Computed values

## Bi2NiPd4Te4(0001) slab [P3m1]
RPBE results
O adsorption energy (RPBE): 1.66 eV
RPBE adsorption energy of OH: 1.02 eV
RPBE adsorption energy of O relative to that of OH: 0.64 eV

## iron palladium(001) slab [P2/m], slab: large
RPBE results
O adsorption energy (RPBE): 0.94 eV

## Pt4Zn11Al [P-42m], (101) surface
RPBE results
O adsorption energy (RPBE): -0.61 eV
C adsorption energy (RPBE): 3.75 eV
RPBE adsorption energy difference E_ads(C) − E_ads(O): 4.35 eV